{"formula": "AlBP2", "sg": "P-4m2", "case": "-2.25% biaxial strain in the (110) plane", "xc": "LDA", "energy relative to the unstrained structure [meV per atom]": 11.18, "mean in-plane stress σ∥ (positive = tensile) [GPa]": -5.318}
{"formula": "Ge2SiC", "sg": "P-4m2", "case": "-3% biaxial strain in the (001) plane", "xc": "PET-OMat-S (machine-learned potential)", "energy relative to the unstrained structure [meV per atom]": 16.73, "mean in-plane stress σ∥ (positive = tensile) [GPa]": -5.374}
{"formula": "CdZnS2", "sg": "P-4m2", "case": "+2.4% biaxial strain in the (001) plane", "xc": "PET-OMAD-S+D3(BJ) (machine-learned potential)", "energy relative to the unstrained structure [meV per atom]": 4.747, "mean in-plane stress σ∥ (positive = tensile) [GPa]": 1.452}
{"formula": "w-BN", "sg": "P63mc", "case": "+2% biaxial strain in the (10-10) plane, other dimensions held", "xc": "PBEsol", "energy relative to the unstrained structure [meV per atom]": 14.47, "mean in-plane stress σ∥ (positive = tensile) [GPa]": 19.39}
{"formula": "cubic Au2S", "sg": "Pn-3m", "case": "+2% (001) biaxial strain, out-of-plane dimension fixed", "xc": "PBEsol+D3", "energy relative to the unstrained structure [meV per atom]": 10.05, "mean in-plane stress σ∥ (positive = tensile) [GPa]": 3.274}
{"formula": "zinc-blende AlSb", "case": "uniaxially strained by +3% along [001], zero transverse strain", "xc": "SCAN", "energy relative to the unstrained structure [meV per atom]": 6.928, "uniaxial stress (tension positive) [GPa]": 2.525}
{"formula": "tetragonal CaGeLi2O4", "sg": "I-42m", "case": "+3% (001) biaxial strain", "xc": "rigid-ion Morse (force field)", "energy relative to the unstrained structure [meV per atom]": 11.81, "mean in-plane stress σ∥ (positive = tensile) [GPa]": 5.537}
{"formula": "cubic AsGa", "case": "+3% (111) biaxial strain", "xc": "PBEsol", "energy relative to the unstrained structure [meV per atom]": 18.67, "mean in-plane stress σ∥ (positive = tensile) [GPa]": 4.128}